DFT results

At the r2SCAN level, a neutral Al-on-Ir antisite in IrRh4Al5 (space group P4/mmm) (40-atom cell) shows a mean outward displacement of first-shell atoms from the defect site of 0.054 Å and a maximum change in position of a host atom of 0.054 Å.